Calculated properties

| compound | space group | functional | result |
|---|---|---|---|
| Cd2TeSe | #122 | r2SCAN | explicit (electron-phonon) part of the temperature derivative of the energy gap at room temperature -0.30 meV/K; explicit (electron-phonon) part of the zero-point shift of Eg -41 meV; constant-volume vibrational band-gap renormalisation at room temperature -112 meV |
| digallium pentatelluride | #87 | r2SCAN | bandgap temperature coefficient dE_g/dT at room temperature -0.39 meV/K; zero-point renormalisation (ZPR) of Eg -41 meV; band gap renormalization at room temperature -131 meV; band gap shift ΔEg at room temperature relative to 0 K -90 meV; mean ε∞ 13.10 |
| MgHgS2 | #156 | r2SCAN | bandgap temperature coefficient dE_g/dT at room temperature -0.31 meV/K; zero-point renormalisation (ZPR) of Eg -108 meV; band gap renormalization at room temperature -162 meV; band gap shift ΔEg at room temperature relative to 0 K -54 meV; mean ε∞ 5.70 |
| CdIn2SiAs4 | #121 | r2SCAN | explicit (electron-phonon) part of the temperature derivative of the energy gap at room temperature -0.18 meV/K; explicit (electron-phonon) part of the zero-point shift of Eg -29 meV; constant-volume vibrational band-gap renormalisation at room temperature -68 meV |
| platinum(II) sulfide | #84 | r2SCAN | bandgap temperature coefficient dE_g/dT at room temperature -0.17 meV/K; zero-point renormalisation (ZPR) of Eg -31 meV; band gap renormalization at room temperature -66 meV; band gap shift ΔEg at room temperature relative to 0 K -35 meV; mean ε∞ 15.80 |
| Zn2TeSe | #115 | r2SCAN | bandgap temperature coefficient dE_g/dT at room temperature -0.39 meV/K; zero-point renormalisation (ZPR) of Eg -56 meV; band gap renormalization at room temperature -141 meV; band gap shift ΔEg at room temperature relative to 0 K -85 meV; mean ε∞ 7.20 |
| wolframite-type GaTaO4 | P2/c | r2SCAN | explicit (electron-phonon) part of the temperature derivative of the energy gap at room temperature -0.68 meV/K; explicit (electron-phonon) part of the zero-point shift of Eg -514 meV; constant-volume vibrational band-gap renormalisation at room temperature -619 meV |
| InGa3N4 | #8 | r2SCAN | explicit (electron-phonon) part of the temperature derivative of the energy gap at room temperature -0.26 meV/K; explicit (electron-phonon) part of the zero-point shift of Eg -155 meV; constant-volume vibrational band-gap renormalisation at room temperature -201 meV |
| orthorhombic perovskite calcium titanate | - | r2SCAN | implicit (volume expansion) part of the temperature derivative of the energy gap at room temperature -0.11 meV/K; thermal-expansion term of the zero-point band-gap renormalisation -21 meV; implicit (lattice dilation) shift of Eg at room temperature from its static-lattice value -42 meV |
| SrAl4O7 | C2/c | r2SCAN | implicit (volume expansion) part of the temperature derivative of the energy gap at room temperature -0.05 meV/K; thermal-expansion term of the zero-point band-gap renormalisation -42 meV; implicit (lattice dilation) shift of Eg at room temperature from its static-lattice value -48 meV |
| cadmium telluride | - | r2SCAN | explicit (electron-phonon) part of the temperature derivative of the energy gap at room temperature -0.33 meV/K; explicit (electron-phonon) part of the zero-point shift of Eg -34 meV; constant-volume vibrational band-gap renormalisation at room temperature -118 meV |
| magnesium tantalate | #136 | r2SCAN | implicit (volume expansion) part of the temperature derivative of the energy gap at room temperature -0.05 meV/K; thermal-expansion term of the zero-point band-gap renormalisation -22 meV; implicit (lattice dilation) shift of Eg at room temperature from its static-lattice value -29 meV |